First-principles data

O₆SrTa₂ (I4/mmm) (ion: Sr, by: vacancy, directions: 1) was studied in a learned potential (on structures that it relaxed and DFT didn't), where its ML-potential V_Sr hopping barrier E_mig for the easiest percolating pathway equals 5.18 eV.